{"compound": "GaN", "system": "rhenium atom occupying a gallium lattice site, total spin moment of 0 μB in the +4 charge state and 1 μB in the +3 charge state", "method": "r²SCAN", "remark": "an unsure charge correction; one charge would lose its carrier to a band; this method missed its lab check", "transition level above valence band (+4/+3) [eV]": -0.20, "transition level below conduction band (+4/+3) [eV]": 2.56}
{"compound": "interstitial O in amorphous InGaZnO4 of low density (5.24 g/cm³)", "system": "mean over sites", "method": "r²SCAN", "remark": "a learned potential made the glass; not checked against measurements, and a related check on crystals missed", "transition level above valence band (0/-2) [eV]": 0.49}
{"compound": "amorphous indium gallium zinc oxide with an atomic ratio of In:Ga:Zn = 10:1:1", "system": "metal atom (of those within 4 Å) whose 1s level changes most at interstitial H (charge +1)", "method": "r²SCAN ΔSCF", "remark": "not checked against measurements; a learned potential made the glass; without the cell's charged background, about 0.2 eV higher per unit of positive charge", "core-level Zn 2p binding-energy shift (relative to its element's mean in the defect-free film, mean over 5 sites where that is Zn) [eV]": 0.32, "core-level Zn 2p binding-energy shift (relative to its element's mean in the defect-free film, lowest of 5 sites where that is Zn) [eV]": 0.14, "core-level Zn 2p binding-energy shift (relative to its element's mean in the defect-free film, highest of 5 sites where that is Zn) [eV]": 0.50}
{"compound": "the gas-phase dissociative electron attachment e⁻ + GaCl2I → GaClI + Cl⁻", "method": "PBE0-D3(BJ)//ωB97X-D3(BJ)", "remark": "not checked against measurements", "thermochemical threshold energy at 0 K [eV]": 0.45}
{"compound": "antipolar orthorhombic (Pbca) HfO2 with Si on 12.5% of the cation sites, with the dopants filling adjacent cation planes in turn, normal to the polar phase's c axis", "system": "stress-free, Hf28Si4O64 cell", "method": "HSE06 on r²SCAN+rVV10 geometries", "remark": "not checked against measurements", "theoretical band gap (counting any defect levels) [eV]": 5.64}
{"compound": "SiF(CH3)3* → SiF(CH3)2* + CH3* on Ir(111)", "method": "harmonic transition-state theory on r²SCAN+rVV10//rev-vdW-DF2", "remark": "the same calculation in rev-vdW-DF2 missed its lab check on barriers", "log10 of the forward rate constant in s⁻¹ (200 °C)": 0.4, "log10 of the forward rate constant in s⁻¹ (300 °C)": 2.2, "log10 of the forward rate constant in s⁻¹ (400 °C)": 3.5, "log10 of the backward rate constant in s⁻¹ (300 °C, per site at unit coverages)": -5.9, "log10 of the reaction probability per collision from the gas (300 °C)": -8.4}
{"compound": "a-C:H with 36 at.% H (modeled as C96H54)", "system": "one NO molecule, most favorable site in one cell, center to nearest glass atom 1.66 Å before insertion, shortest contact after insertion 1.96 Å for O–H", "method": "r²SCAN+rVV10", "remark": "not checked against measurements; the glass is a bond-switching model; the search can miss sites where the gas takes an electron or reacts", "solution energy (from the free gas, negative if bound) [eV]": -0.13, "zero-point correction to the solution energy [eV]": 0.04}
{"compound": "β-Si3N4(0001) with 6.0 F and 6.0 NH per nm²", "system": "band of the N-H stretch of NH bonded to two Si (9 modes per cell), 1.5 nm² surface cell", "method": "r²SCAN+rVV10", "mean length of the stretching bonds [Å]": 1.014, "Cartesian force constant between the bond's two atoms (along the bond) [eV/Å²]": 41.4}
{"compound": "Pca2₁ Hf0.5Zr0.5O2 with 12.5% Y on cation sites, compensated by vacancies on 3.12% of O sites", "system": "fully relaxed, single Hf14Zr14Y4O62 SQS", "method": "r²SCAN", "remark": "not checked against measurements", "theoretical band gap (counting any defect levels) [eV]": 4.22}
{"compound": "anatase TiO2 with 1 In for Ti and 1 F for O in 8 formula units", "system": "lowest arrangement found, stress-free, space group Cmm2", "method": "HSE06 on r²SCAN+rVV10 geometries", "remark": "not checked against measurements", "theoretical band gap [eV]": 3.65}
{"compound": "polar orthorhombic ZrO2 doped with 6.25% Ge (cation-site basis), dopant-ordered by filling adjacent cation planes perpendicular to the Pca2_1 c axis in turn", "system": "zero stress, Zr30Ge2O64 supercell, single domain, axis 1 ∥ long axis, axis 3 ∥ P (fluorite reference)", "method": "LDA", "remark": "not checked against measurements", "piezoelectric constant e33 [C/m²]": -1.87, "piezoelectric constant e31 [C/m²]": -1.61, "piezoelectric constant e32 [C/m²]": -2.15, "piezoelectric constant e15 [C/m²]": -0.38, "piezoelectric constant e24 [C/m²]": 1.02}
{"compound": "gas-phase reaction WO2(OiPr)2 → WO2(OiPr) + OiPr", "method": "a collision-limit estimate on PBE0-D3(BJ)", "remark": "not checked against measurements", "log10 of an upper bound on the high-pressure rate constant in s⁻¹ (200 °C)": -28.4, "log10 of an upper bound on the high-pressure rate constant in s⁻¹ (300 °C)": -19.8, "log10 of an upper bound on the high-pressure rate constant in s⁻¹ (400 °C)": -13.8}
{"compound": "hydrogenated amorphous silicon carbide (SiC:H) with 42% H (modelled as Si40C44H60)", "system": "reaction Si-Si + NH3 → Si-NH2 + H-Si of one molecule with one Si-Si bond, at one 2.47 Å bond picked for a low transition state, with the attacked Si bonded to 3 C and 1 Si, and the leaving Si to 3 C and 1 Si at angles of 101°, 110° and 119° to the bond, at the transition state", "method": "r²SCAN+rVV10", "remark": "the glass is a bond-switching model", "Bader charge of the attacked Si [e]": 2.74, "Bader charge of the leaving Si [e]": 1.54, "Bader charge of the molecule's N [e]": -1.49, "Bader charge of the transferred H [e]": 0.42}
{"compound": "amorphous indium gallium zinc oxide with an atomic ratio of In:Ga:Zn = 1:2:1", "system": "Zn atom (bonded to 4 O; 3.40 Å from the defect) at an O vacancy (charge 0; the missing O was bonded to 1 In, 1 Ga and 1 Zn; nearest metals Ga at 1.6 Å, Zn at 1.8 Å, In at 2.0 Å, Zn at 3.4 Å and Ga at 3.5 Å)", "method": "HSE06 on r²SCAN geometries", "remark": "such values missed their lab check; a learned potential made the glass", "quadrupole coupling C_Q of ⁶⁷Zn [MHz]": 16.6}
{"compound": "bare NiSi(010), in the setting Pnma, whose b is the shortest axis", "system": "Cl atom (bonded to Si of the surface; one of 2 alike) of reacted SnCl4 (split into Cl2Sn (on Ni and Si) and 2 × Cl (on Si)), coverage 0.89 per nm²", "method": "r²SCAN on r²SCAN+rVV10 geometries", "remark": "the thin slab distorts; the surface is metastable, as it has a lower form; other products may be lower", "Bader charge of Cl (ground state) [e]": -0.76, "Bader charge of Cl (with the core hole, counting its charge) [e]": -0.09, "adsorbate's gain of Bader electrons with the core hole (which overstates the charge transfer)": 0.46}
{"compound": "Si", "system": "substitutional chlorine, total spin moment of 1 μB in the +2 charge state and 0 μB in the +1 charge state", "method": "r²SCAN", "remark": "the spin is unsure; may be a broken-symmetry spin state; one charge would lose its carrier to a band; this method missed its lab check", "transition level above valence band (+2/+1) [eV]": -0.06, "transition level below conduction band (+2/+1) [eV]": 0.84}
{"compound": "amorphous MoO3 with 4.1 OH per nm² (a model of molybdenum's native oxide)", "system": "reaction O-[C3H9Si]* + HfCl4 → O-HfCl3* + [C3H9Si]Cl at a full inhibitor layer of (dimethylamino)trimethylsilane (bound by SiMe3(NMe2) + H* → SiC3H9* + C2H7N; 2.7 per nm²), 1.46 nm² cell, gas at 10 Pa", "method": "transition-state theory on ωB97M-V//r²SCAN+rVV10", "remark": "not checked against measurements; an unconfirmed saddle; one patch of a glass that a learned potential made; with estimated vibrations", "log10 of the rate constant of the reaction from the adsorbed state in s⁻¹ (250 °C)": -2.6}
{"compound": "(2×2) oxygen-covered Ru(0001) surface at 1/4 monolayer coverage in hcp sites", "system": "reaction NH3 → NH2* + H* (dissociative adsorption), 1.01 nm² supercell", "method": "transition-state theory on r²SCAN+rVV10", "remark": "this method missed its lab check on barriers", "log10 of the rate constant of crossing the barrier in s⁻¹ (from the adsorbed state, 100 °C)": -5.7, "log10 of the rate constant of crossing the barrier in s⁻¹ (from the adsorbed state, 200 °C)": -1.6, "log10 of the rate constant of crossing the barrier in s⁻¹ (from the adsorbed state, 300 °C)": 1.1, "log10 of the rate constant of crossing the barrier in s⁻¹ (from the adsorbed state, 400 °C)": 3.0}
{"compound": "aqueous cleavage of the Si-N bond of Si(NH2)2(OH)-NHSiH3 (a cluster model of silicon nitride) by water (helped by NH4⁺)", "system": "extra explicit waters: 3, etchant: 1 M, mechanism: associative", "method": "r²SCAN-D4/SMD//B3LYP-D4", "remark": "this method missed its lab check; ωB97M-V's Si-N barriers are far below those from measured etch rates", "Gibbs energy barrier at 25 °C (largest rise from the reactants or any minimum reached first) [kJ/mol]": 40.4, "log10 of the Eyring rate per bond in s⁻¹ (25 °C, 1 mol/L of etchant)": 5.7}
{"compound": "clean W(110)", "system": "ordered monolayer of the phosphonic acid C18H39O3P (R-PO(OH)2 → RPO3* + H2, R = octadecyl)", "method": "r²SCAN+rVV10 on rev-vdW-DF2 geometries", "remark": "not checked against measurements; a small difference, which magnifies errors", "reaction energy per added molecule (on going from 3.54 to 4.04 per nm², negative if favourable) [eV]": -5.2, "reaction energy per added molecule (on going from 4.04 to 4.72 per nm², negative if favourable) [eV]": -5.5}
{"compound": "B1-phase GaN with In occupying 8.33% of cation sites", "system": "fully relaxed, single Ga44In4N48 SQS", "method": "r²SCAN+rVV10", "volume per cation site [Å³]": 19.22}
{"compound": "adsorbed CH3CC species on the N-terminated (10-11) facet of ε-phase TaN", "method": "rev-vdW-DF2", "remark": "this method missed its lab check", "formation energy (against CH4(g) and H2(g)) [eV]": 2.26}
{"compound": "Cl/Cu(111) with 6.1 Cl atoms nm⁻² adsorbed on the originally clean surface", "system": "0.66 nm² supercell", "method": "r²SCAN+rVV10", "remark": "this method missed its lab check on level shifts", "work function [eV]": 5.36, "change in work function from the unmodified surface [eV]": 0.41}
{"compound": "gas-phase dissociation Hacnac → CH3NHC(CH3)CHCO + CH3", "system": "parent molecule: 4-methylamino-3-penten-2-one", "method": "B2GP-PLYP-D3(BJ)//ωB97X-D3(BJ)", "remark": "not checked against measurements", "bond dissociation energy at 0 K [eV]": 3.57}